Cd4SeS3 (space group Pmn21) was studied in GLLB-SC, where its calculated difference between the direct and fundamental band gaps (GLLB-SC) equals 0.00 eV.

Within GLLB-SC, Ag2HfTeO6 (space group R3, no. 146) is found to have a calculated difference between the direct and fundamental band gaps (GLLB-SC) of 0.05 eV.